With an estimate of the branch point (r²SCAN+rVV10), we obtain for Ba3Cd2Sb2F4 (I4/mmm, #139) a branch-point energy relative to the valence band maximum of -0.64 eV.
With an estimate of the branch point (r²SCAN+rVV10), we obtain for Sr5Cd3Sb3F7 (P3, #143) a branch-point energy relative to the valence band maximum of -0.58 eV.